First-principles data

2H-AlN, tin on the aluminum site (SnAl), charge 0, spin 1/2, about Cs symmetry, nucleus: Al with 4 N at 1.88 to 1.89 Å, 3.06 Å from the atom with the most spin, mean of 2 alike
functional: r2SCAN on HSE06 geometries
remark: this charge is never the stable one
e²qQ/h of ²⁷Al: -2.01 MHz
atomic spin population (Voronoi partitioning): 0.001 electrons

alpha-Al2O3 (#167), tungsten in an interstitial position (W_i), charge +2, spin 1, about S6 symmetry, nucleus: Al with 6 O at 1.78 to 2.18 Å, 2.31 Å from the atom with the most spin, mean of 2 alike
functional: r2SCAN on HSE06 geometries
e²qQ/h of ²⁷Al: -9.43 MHz
atomic spin population (Voronoi partitioning): 0.002 electrons